With DFT (PBEsol), we obtain for Vac_{Ti}× (6-fold site) in Ti10VSb5 in #5 (calculated in a cell of 32 atoms) a near-Fermi-level density of states (DOS, window half-width ≈ 0.4 eV) of 1.022 states/eV per atom.
Calculations on Si_{Al} (site 2 of 3) in MnAl6 in #63 (x_Si = 2.78%) with r2SCAN+rVV10 yield a near-Fermi-level density of states (DOS, window half-width ≈ 0.4 eV) of 0.302 states/eV per atom.
Calculations on manganese aluminum (MnAl) in #221 with vdW-DF-cx yield a near-Fermi-level density of states (DOS, window half-width ≈ 0.4 eV) of 1.002 states/eV per atom, a spin polarization near the Fermi level of -76.56 % and a largest local spin magnetic moment μ_spin of 1.813 μB. Measurements on MnAl (τ, P4/mmm) find an ordered moment of 1.94 μB (for Mn).
With r2SCAN+SOC, we obtain for a neutral Zn vacancy (site 2 of 5) in RhZn15 in P312 (48-atom cell) a near-Fermi-level density of states (DOS, window half-width ≈ 0.4 eV) of 0.250 states/eV per atom.
Calculations on Ge_{Si} in Ca2Pd3Si in #166 (x_Ge = 25%) with HSE06 hybrid DFT yield a near-Fermi-level density of states (DOS, window half-width ≈ 0.4 eV) of 0.241 states/eV per atom.
With DFT (PBEsol), we obtain for La2AgZn3Ga4 in #115 a near-Fermi-level density of states (DOS, window half-width ≈ 0.4 eV) of 0.368 states/eV per atom.
Calculations on S_{C}× in Y4CNS2 in #164 (calculated in a cell of 32 atoms) with MN15-L yield a near-Fermi-level density of states (DOS, window half-width ≈ 0.4 eV) of 0.292 states/eV per atom.
With HSE06 hybrid DFT, we obtain for a neutral H interstitial in Zr5Pb3 in P63/mcm (32-atom cell) a near-Fermi-level density of states (DOS, window half-width ≈ 0.4 eV) of 0.533 states/eV per atom.
Calculations on Al_{Ge}× in Ca3ZnAl3Ge2 in #189 (calculated in a cell of 27 atoms) with HSE06 hybrid DFT yield a near-Fermi-level density of states (DOS, window half-width ≈ 0.4 eV) of 0.242 states/eV per atom.
Calculations on Ir_{Co} in NbCo4Cu in #216 (1 in every 16 substituted) with r2SCAN meta-GGA yield a near-Fermi-level density of states (DOS, window half-width ≈ 0.4 eV) of 0.881 states/eV per atom, a spin polarization near the Fermi level of -45.86 %, a net spin magnetisation per cell of 20.68 μB and a largest local spin magnetic moment μ_spin of 1.690 μB.
Calculations on Rh_{Ti} in Ti3Se4 in #176 (1 in every 12 substituted) with DFT (PBEsol) yield a near-Fermi-level density of states (DOS, window half-width ≈ 0.4 eV) of 0.648 states/eV per atom.
With vdW-DF3-opt2, we obtain for Si7C5 in Pm a near-Fermi-level density of states (DOS, window half-width ≈ 0.4 eV) of 0.163 states/eV per atom.
With DFT (PBEsol), we obtain for Sr_{Ba} in Ba2NiSbO6 in #139 (1 in every 6 substituted) (remark: doubtful: the average over energy may be far from the value at the Fermi level itself, and can even change the other way) a near-Fermi-level density of states (DOS, window half-width ≈ 0.4 eV) of 0.357 states/eV per atom.
Calculations on Sr2Pd3CuZn4 in #115 with DFT (PBEsol) yield a near-Fermi-level density of states (DOS, window half-width ≈ 0.4 eV) of 0.379 states/eV per atom.
Calculations on Sn_{Mg} in BaMg2Ag4 in #139 (1 in every 8 substituted) with SG4 yield a near-Fermi-level density of states (DOS, window half-width ≈ 0.4 eV) of 0.394 states/eV per atom.
Calculations on Ba2Ti2Fe2As4O in #69 with DFT (PBEsol) yield a near-Fermi-level density of states (DOS, window half-width ≈ 0.4 eV) of 0.664 states/eV per atom.
Calculations on a neutral Sc interstitial in ScPtGe in Pnma (24-atom cell) with SOGGA (remark: doubtful: the cell, or its vacuum, may be too small for this result) yield a near-Fermi-level density of states (DOS, window half-width ≈ 0.4 eV) of 0.407 states/eV per atom.
Calculations on Mn_{Co} (9-fold site) in ZrCoZn in #157 (1 in every 9 substituted) with BEEF-vdW yield a near-Fermi-level density of states (DOS, window half-width ≈ 0.4 eV) of 0.898 states/eV per atom.
With r2SCAN+rVV10, we obtain for V2WRh in P4/mmm a near-Fermi-level density of states (DOS, window half-width ≈ 0.4 eV) of 1.024 states/eV per atom.
With AM05, we obtain for V_{In}× in Sc4InS2 in #63 (calculated in a cell of 28 atoms) a near-Fermi-level density of states (DOS, window half-width ≈ 0.4 eV) of 0.719 states/eV per atom.
With HISS, we obtain for Ir_{Co}× (next to 12 Co) in IrCo7 in #225 (calculated in a cell of 32 atoms) a near-Fermi-level density of states (DOS, window half-width ≈ 0.4 eV) of 0.232 states/eV per atom, a spin polarization near the Fermi level of -41.41 % and a largest local spin magnetic moment μ_spin of 2.209 μB.
Calculations on La2Pd2Zn in #12 with r2SCAN meta-GGA yield a near-Fermi-level density of states (DOS, window half-width ≈ 0.4 eV) of 0.712 states/eV per atom, a G_H of 20.31 GPa, a Hill-averaged Young's modulus of 56.12 GPa, a ν (Hill average) of 0.381, an aggregate compressional wave velocity V_P of 3.624 km/s and a transverse wave speed c_T in a polycrystalline solid of 1.587 km/s.
With HSE06 hybrid DFT, we obtain for Ta4W5 in #139 a near-Fermi-level density of states (DOS, window half-width ≈ 0.4 eV) of 0.576 states/eV per atom.
Calculations on W_{Zr} in WC-type zirconium monotelluride (1 in every 18 substituted) with r2SCAN-L yield a near-Fermi-level density of states (DOS, window half-width ≈ 0.4 eV) of 0.411 states/eV per atom.
With HSEsol, we obtain for As_{Ge} in ordered Mg2IrGe0.5Si0.5 in #187 (1 in every 4 substituted) a near-Fermi-level density of states (DOS, window half-width ≈ 0.4 eV) of 0.163 states/eV per atom.
Calculations on a neutral Bi-on-La antisite (site 4 of 5) in MgLa14Bi in P4/mmm (32-atom cell) with r2SCAN+D3(BJ)+SOC yield a near-Fermi-level density of states (DOS, window half-width ≈ 0.4 eV) of 1.326 states/eV per atom.
With rVV10, we obtain for Bi_{Te} in cuprous telluride (Cu2Te) in #12 (1 in every 8 substituted) a near-Fermi-level density of states (DOS, window half-width ≈ 0.4 eV) of 0.299 states/eV per atom.
With HISS+SOC, we obtain for Sc8Ir2Cu3AuIn2 in Pm a near-Fermi-level density of states (DOS, window half-width ≈ 0.4 eV) of 0.429 states/eV per atom.
With PBEsol+SOC, we obtain for Ge_{Si} in UFe2CSi in #63 (x_Ge = 16.7%) (remark: doubtful) a near-Fermi-level density of states (DOS, window half-width ≈ 0.4 eV) of 1.355 states/eV per atom, a net spin magnetisation per cell of 0.614 μB, a largest local spin magnetic moment μ_spin of 0.154 μB and a largest absolute orbital contribution to an atom's magnetic moment of 0.114 μB.
Calculations on Se_{As}× in Sc8As3Te3Se in #166 (calculated in a cell of 30 atoms) with HSE06 hybrid DFT yield a near-Fermi-level density of states (DOS, window half-width ≈ 0.4 eV) of 0.421 states/eV per atom.
Calculations on N_{C} (site 6 of 8) in Si3C4 in #44 (x_N = 12.5%) with OFR2 yield a near-Fermi-level density of states (DOS, window half-width ≈ 0.4 eV) of 0.052 states/eV per atom.
Calculations on Ba4BiP in #123 with TM yield a near-Fermi-level density of states (DOS, window half-width ≈ 0.4 eV) of 0.708 states/eV per atom.